crystal & system & functional & result \\
\hline
TiF$_{4}$ adsorbed on a bare CoSi$_{2}$(111) slab with a Si-Co-Si surface trilayer & non-dissociative adsorption, θ = 0.91 nm⁻² & rev-vdW-DF2 & shortest bond from adsorbate Ti to surface Co 2.46 Å \\
Ti(NMe2)4 adsorbed on bare Co(0001) & non-dissociative adsorption, θ = 0.68 nm⁻² & r2SCAN+rVV10 & shortest bond from adsorbate Ti to surface Co 2.71 Å; shortest bond from adsorbate N to surface Co 2.09 Å; largest change in Ti-N bond length on adsorption 0.113 Å; largest change in C-N bond length on adsorption 0.024 Å; largest change in C-H bond length on adsorption -0.014 Å \\